Simulation summary

According to GGA-PBEsol, Sc2SbSe [P4/mmm] has a volume of 22.3 Å³/atom.
At the GGA-PBEsol level, HfSn3O8 [Pm] shows a volume of 13.8 Å³/atom.
According to SCAN, BaZrN2 [P4/nmm] has a volume of 18.2 Å³/atom.
At the GGA-PBEsol level, SnCd3SSe3 [R3m] (pressure: 1 GPa) shows a volume of 22.2 Å³/atom.
According to LDA, HgZnSn2Sb4 [I-4] has a volume of 31.6 Å³/atom.
According to GGA-PBEsol, CsKIn2Pb2 [P4mm] has a volume of 36.9 Å³/atom.
According to r2SCAN+rVV10, SrLa2TiO6 [R-3] has a volume of 14.5 Å³/atom.
At the MS-B86bl level, Sc2ZrIn [P4/mmm] shows a volume of 23.4 Å³/atom.
At the PET-OMat-S (machine-learned potential) level, TaW2MoP4 [P-6m2] shows a volume of 14.9 Å³/atom.
According to Stillinger-Weber (force field), Cd4SeS2Te [Cm] has a volume of 27.7 Å³/atom.
According to HISS, CaScCu2Pb2 [P-3m1] has a volume of 22.3 Å³/atom.
According to PET-OMAD-S (machine-learned potential), Ta3VPt4 [I4/mmm] has a volume of 15.3 Å³/atom.
At the GGA-PBEsol level, ZrAuAl [P-6m2] shows a volume of 18.1 Å³/atom.
At the r2SCAN+rVV10 level, beta-NbH shows a volume of 10.5 Å³/atom.
According to r²SCAN, BSi2As [I-42d] (at 4.5 GPa) has a volume of 15.6 Å³/atom.
At the r2SCAN+SOC level, Sc3Zn2Ga [P-3m1] shows a volume of 18.5 Å³/atom.
According to SCAN+rVV10, Ga2AlPAs2 [I-4m2] (at 1 GPa) has a volume of 21.5 Å³/atom.
According to revTPSS, Sc2Se [P-3m1] has a volume of 22.5 Å³/atom.
At the GGA-PBEsol level, In2Al5As5P2 [R3m] shows a volume of 23.5 Å³/atom.
According to rVV10, MoPt2Se4Te2 [C2/m] has a volume of 24.3 Å³/atom.
At the LDA level, LN-type ZnSnO3 (uniaxial [1-100] strain of +1.5%) shows a volume of 11.1 Å³/atom.
At the GGA-PBEsol level, marcasite-type OsN2 shows a volume of 8.9 Å³/atom.
At the r²SCAN level, HfNi6Ga [P4/mmm] shows a volume of 11.8 Å³/atom.
According to LDA, AgScZr2 [P4mm] has a volume of 20.2 Å³/atom.
According to GGA-PBEsol, SrCa2F6 [P-31m] has a volume of 16.7 Å³/atom.
According to HSE, Ta2NbV3Mn6 [Cmmm] ((010) biaxial strain, ε = +2%) has a volume of 13.2 Å³/atom.
According to HSE, Ag2In2SeS3 [Pm] has a volume of 26.3 Å³/atom.
According to PET-OMat-S (machine-learned potential), Sc2SbS [R-3m] has a volume of 21.4 Å³/atom.
According to vdW-DF-cx, Tl4As3Bi [Amm2] has a volume of 33.9 Å³/atom.
At the SG4 level, SrIrZn2 [R3m] ((0001) biaxial strain, ε = -3%) shows a volume of 20.8 Å³/atom.
At the GGA-PBEsol level, In3AlSb4 [P-4m2] shows a volume of 33.1 Å³/atom.
At the TM level, Mg2ZrIn [P4/mmm] shows a volume of 21.7 Å³/atom.